Calculated properties

Formula  Case  Method  Remark  Result
amorphous SiO₂ with 4.1 OH per 100 Å² of surface  reaction O-H* + MoF6 → O-MoF5* + HF at a full inhibitor layer of ethanol (bound by EtOH + OH* → C2H5O* + H2O; 3.4 per nm²), surface cell area 1.45 nm², p = 10 Pa  transition-state theory on r2SCAN+rVV10  not checked against measurements; one patch of a glass that a learned potential made; the slab has a lower form; with estimated vibrations  base-10 logarithm of the per-site net rate in s⁻¹ at 250 °C, assuming no competing reactions -10.6; base-10 logarithm of the per-site net rate in s⁻¹ at 400 °C, assuming no competing reactions -8.3; base-10 logarithm of the per-site net rate in s⁻¹ at 550 °C, assuming no competing reactions -6.8
β-Si3N4(0001) with 6.0 OH and 6.0 NH per nm²  reaction O-H* + HfCl4 → O-HfCl3* + HCl at a full inhibitor layer of bis(dimethylamino)dimethylsilane (bound by SiMe2(NMe2)2 + H* → SiC4H12N* + C2H7N; 2.0 per nm²), 1.50 nm² cell, gas at 10 Pa  transition-state theory on ωB97M-V//r2SCAN+rVV10  not checked against measurements; the slab has a lower form; with estimated vibrations  base-10 logarithm of the per-site net rate in s⁻¹ at 150 °C, assuming no competing reactions -5.6; base-10 logarithm of the per-site net rate in s⁻¹ at 250 °C, assuming no competing reactions -4.7; base-10 logarithm of the per-site net rate in s⁻¹ at 350 °C, assuming no competing reactions -4.1